* silicon aluminum oxide glass (Si$_{0.7}$Al$_{0.3}$O$_{1.85}$): r2SCAN+rVV10 (remark: a learned potential made the glass) Cahill-Pohl minimum thermal conductivity at 300 K 1.1 W/(m K), Cahill-Pohl minimum thermal conductivity at high temperature 1.3 W/(m K), longitudinal speed of sound 6.11 km/s, transverse speed of sound 3.63 km/s
* S-Te-Sb-Se glass (26 at.% Te, 24 at.% Sb and 22 at.% Se, balance S): r2SCAN+rVV10 (remark: a learned potential made the glass) density 4.828 g/cm³, Young's modulus 19.335 GPa, mean bond length 2.599 Å, formation energy -0.062 eV/atom
* Na$_{2}$Si$_{2}$O$_{5}$ glass, Ti at the Si position, mean over sites: HSE06 hybrid DFT (remark: this method failed its lab check; a learned potential made the glass; HSE06 spreads holes too much in silica; the carrier often lies away from the defect) transition level above valence band (+1/0) 0.36 eV, transition level below conduction band (+1/0) 4.86 eV
* niobium titanium oxide glass (Nb$_{0.69}$Ti$_{0.31}$O$_{2.345}$): r2SCAN with HSE06's shift (remark: a learned potential made the glass) calculated Tauc gap 4.119 eV, refractive index at 633 nm 2.241
* HZO glass (Hf:Zr = 55:45): r2SCAN+rVV10 (remark: a learned potential made the glass) density 7.59 g/cm³
* Si-Ge-O glass (cation ratio Si:Ge = 65:35): r2SCAN+rVV10 (remark: a learned potential made the glass) mean Born charge (Ge) 3.21 e, mean Born charge (O) -1.62 e, mean Born charge (Si) 3.24 e
* SiBON glass (32.5 at.% Si, 4.9 at.% B, 43.2 at.% O and 19.4 at.% N): r2SCAN+rVV10 (remark: a learned potential made the glass; the cells have voids) mean Born charge (B) 1.98 e, mean Born charge (N) -2.01 e, mean Born charge (O) -1.73 e, mean Born charge (Si) 3.19 e
* WO$_{3}$ glass, Co at the W position, mean over sites: HSE06 hybrid DFT (remark: this method failed its lab check; a learned potential made the glass) transition level above valence band (0/-2) 2.25 eV, transition level below conduction band (0/-2) 1.52 eV, transition level above valence band (-1/-3) 2.02 eV, transition level below conduction band (-1/-3) 1.75 eV, transition level above valence band (0/-3) 2.11 eV, transition level below conduction band (0/-3) 1.66 eV
* Sb-Te glass (44 at.% Te, balance Sb): r2SCAN+rVV10 (remark: a learned potential made the glass) density 5.98 g/cm³
* SiCaAlON glass (28.3 at.% Si, 8 at.% Ca, 5.9 at.% Al, 26.6 at.% O and 31.2 at.% N): r2SCAN+rVV10 (remark: a learned potential made the glass) density 2.933 g/cm³, Young's modulus 151.920 GPa, mean coordination of the cations 4.437, mean bond length 1.919 Å, formation energy -2.034 eV/atom
* S-Ga-Ge glass (14 at.% Ga and 11 at.% Ge, balance S): r2SCAN+rVV10 (remark: a learned potential made the glass) density 2.674 g/cm³, Young's modulus 17.627 GPa, mean coordination 2.583, mean bond length 2.215 Å, formation energy -0.270 eV/atom
* silicon yttrium boron oxide glass (Si$_{0.7}$Y$_{0.16}$B$_{0.14}$O$_{1.85}$): r2SCAN+rVV10 (remark: a learned potential made the glass) electronic dielectric constant 2.39, static dielectric constant 5.50
* non-crystalline Ti-P-Al (18 at.% P and 17 at.% Al, balance Ti): r2SCAN meta-GGA (remark: a learned potential made the glass) density 4.295 g/cm³, mean coordination 11.833, mean bond length 2.829 Å, formation energy -0.576 eV/atom
* Se-Ga-Ge glass (28 at.% Ga and 28 at.% Ge, balance Se): r2SCAN+rVV10 (remark: a learned potential made the glass; this method failed its lab check; its conductivities tend to be low) Allen-Feldman thermal conductivity (600 K) 0.257 W/(m K)
* amorphous Zr62Si38: r2SCAN meta-GGA (remark: a learned potential made the glass) harmonic heat capacity (100 K) 0.202 J/(g K), harmonic heat capacity (150 K) 0.269 J/(g K), harmonic heat capacity (200 K) 0.305 J/(g K), harmonic heat capacity (250 K) 0.326 J/(g K), harmonic heat capacity (300 K) 0.338 J/(g K), harmonic heat capacity (400 K) 0.352 J/(g K)
* Se-Ge glass (34 at.% Ge, balance Se): r2SCAN+rVV10 (remark: a learned potential made the glass; this method failed its lab check; its conductivities tend to be low) Allen-Feldman thermal conductivity (600 K) 0.164 W/(m K)
* amorphous Si84Ba6Al5B5 oxynitride with 41% N: r2SCAN+rVV10 (remark: a learned potential made the glass) harmonic heat capacity (100 K) 0.210 J/(g K), harmonic heat capacity (150 K) 0.346 J/(g K), harmonic heat capacity (200 K) 0.465 J/(g K), harmonic heat capacity (250 K) 0.567 J/(g K), harmonic heat capacity (300 K) 0.653 J/(g K), harmonic heat capacity (400 K) 0.783 J/(g K)
* amorphous Ti60Zr40: r2SCAN meta-GGA (remark: a learned potential made the glass; some cells are partly ordered; this method failed its lab check) total thermal conductivity at 300 K 5.11 W/(m K), electronic thermal conductivity at 300 K 4.40 W/(m K), vibrational thermal conductivity at 300 K 0.70 W/(m K)
* hafnium lanthanum silicon oxide glass (Hf$_{0.78}$La$_{0.14}$Si$_{0.08}$O$_{1.93}$): r2SCAN with HSE06's shift (remark: a learned potential made the glass) calculated Tauc gap 5.577 eV, refractive index at 633 nm 2.028
* zinc germanium oxide glass (Zn$_{0.8}$Ge$_{0.2}$O$_{1.2}$): r2SCAN+rVV10 (remark: a learned potential made the glass; this method failed its lab check; its conductivities tend to be low) Allen-Feldman thermal conductivity (600 K) 0.770 W/(m K)
* lanthanum tantalum barium oxide glass (La$_{0.57}$Ta$_{0.37}$Ba$_{0.06}$O$_{1.84}$): r2SCAN+rVV10 (remark: a learned potential made the glass) Cahill-Pohl minimum thermal conductivity at 300 K 0.70 W/(m K), Cahill-Pohl minimum thermal conductivity at high temperature 0.75 W/(m K), longitudinal speed of sound 4.09 km/s, transverse speed of sound 2.09 km/s
* amorphous La60Ti25Zr10Si5 oxide: r2SCAN+rVV10 (remark: a learned potential made the glass; this method failed its lab check; its conductivities tend to be low) Allen-Feldman thermal conductivity (100 K) 0.410 W/(m K), Allen-Feldman thermal conductivity (150 K) 0.550 W/(m K), Allen-Feldman thermal conductivity (200 K) 0.649 W/(m K), Allen-Feldman thermal conductivity (250 K) 0.717 W/(m K), Allen-Feldman thermal conductivity (400 K) 0.822 W/(m K), Allen-Feldman thermal conductivity (500 K) 0.853 W/(m K)
* zirconium titanium aluminum oxide glass (Zr$_{0.85}$Ti$_{0.09}$Al$_{0.06}$O$_{1.97}$): r2SCAN meta-GGA (remark: a learned potential made the glass) static dielectric constant 23.772
* yttrium hafnium aluminum oxide glass (Y$_{0.39}$Hf$_{0.31}$Al$_{0.3}$O$_{1.655}$): r2SCAN+rVV10 (remark: a learned potential made the glass) mean Born charge (Al) 2.85 e, mean Born charge (Hf) 4.69 e, mean Born charge (O) -2.29 e, mean Born charge (Y) 3.76 e